compound  symmetry  system  method  remark  work function [eV]
Y5Cu4Ga  P4/mmm  (110) surface, 7.3 Å film  DFT (LDA)  -  3.58
MgLa₂ intermetallic  Cmcm  (001) facet, 5.7 Å thin film  DFT-HSE06  doubtful: the cells may differ in a second way, such as a distortion that only some of them made, so their differences needn't come from the stated change  3.18
(101) V₄SiSb₂ surface  I4/mcm  8.4 Å thin film  DFT-r2SCAN  -  4.35
TaNbPd intermetallic  P4/nmm  (100) facet, 4.9 Å thin film  SCAN+rVV10  -  4.03
Ca2Rh2Sb  C2/c  (010) surface, 11.3 Å film  HISS  -  3.46
La2Pd6Sn  P-3m1  (10-10) surface, 9.9 Å film  r²SCAN+SOC  -  3.31
ZrPdIn₂ intermetallic  Cmcm  (001) facet, 6.9 Å thin film  DFT-r2SCAN  -  4.09
La₆RhSn₂ intermetallic  P6̄2m  (101̄0) facet, 14.7 Å thin film  DFT-HSE06  -  2.42
LaRh₂CoGa₄ intermetallic  R3̄m  (112̄0) facet, 8.3 Å thin film  DFT-PBEsol  -  4.15
CrFe₂Al intermetallic  P4/mmm  (110) facet, 7.8 Å thin film  DFT-PBEsol  doubtful  4.92
Cu₈Sn intermetallic  I4/mmm  (001) facet, 3.7 Å thin film  DFT-HSE06  doubtful  4.33
Au₅Cu intermetallic  -  film, in (010) orientation,, film thickness ca. 8 Å, Miller–Bravais indices {11-20} in the hexagonal parent, Li substitution at the outermost Au positions  DFT-PBEsol  -  2.96
TiCoAs (titanium cobalt arsenide)  Pnma  (010) facet, 5.5 Å thin film  DFT-r2SCAN  -  4.34
Ni₂B (nickel boride)  Pnma  (001) facet, 12.5 Å thin film  HSE12  -  4.92
CoPt₃Cu₃ intermetallic  R3m  (112̄0) facet, 6.6 Å thin film  DFT-r2SCAN  doubtful  4.76
KPbBi  P63mc  (10-10) surface, 12.0 Å film  DFT-r2SCAN  -  3.39
La₂Rh₃Zn intermetallic  P6₃/mmc  (101̄0) facet, 14.5 Å thin film  r²SCAN+SOC  -  2.84
VGe₂ (vanadium germanide)  I4/mmm  (100) facet, 4.9 Å thin film  DFT-r2SCAN  -  4.67
YAu₄ intermetallic  C2/m  (110) facet, 10.6 Å thin film  r²SCAN+SOC  -  4.75
TiV intermetallic  P4/nmm  (001) facet, 19.3 Å thin film  DFT-r2SCAN  -  3.40
(010) Ca₂CrSbO₆ surface  P2₁/c  8.3 Å thin film  DFT-PBEsol  -  4.44
Ti₂RhS₄ (titanium rhodium sulfide)  C2/m  (001) facet, 10.4 Å thin film  r²SCAN-L  -  5.13
HfNb2Mo8  C2/m  (110) surface, 9.3 Å film  DFT-r2SCAN  -  3.71
Ta₃Ru intermetallic  Fm3̄m  (110) facet, 9.0 Å thin film  DFT-HSE06  -  4.65